rock-salt ZrC [Fm-3m], Ti substituting for Zr, 1 in 16; DFT (LDA); density of states within about 0.4 eV of the Fermi level 0.158 states/eV per atom
Cu [No. 225]; LDA (VWN); density of states within about 0.4 eV of the Fermi level 0.287 states/eV per atom
MoReS2Te2 [Imm2], neutral S vacancy (next to 2 Mo and 1 Re), 24-atom cell; AM05; density of states within about 0.4 eV of the Fermi level 0.422 states/eV per atom
PdNi3Ge2Si2 [No. 6]; DFT-r2SCAN; density of states within about 0.4 eV of the Fermi level 0.283 states/eV per atom
TiNb2Mo4 [No. 8]; WC; density of states within about 0.4 eV of the Fermi level 0.834 states/eV per atom
LaYCu2Sb4 [No. 99], zirconium-for-lanthanum substitution (ZrLa), 1 out of 4; r2SCAN+D3(BJ)-ATM; density of states within about 0.4 eV of the Fermi level 0.245 states/eV per atom
Si2CGe [No. 160]; DFT-PBE; density of states within about 0.4 eV of the Fermi level 0.186 states/eV per atom
ordered Ge0.5Si2.5C [No. 38], neutral germanium vacancy defect (VGe), supercell of 32 atoms; DFT-PBEsol (remark: doubtful: the average over energy may be far from the value at the Fermi level itself, and can even change the other way); density of states within about 0.4 eV of the Fermi level 0.175 states/eV per atom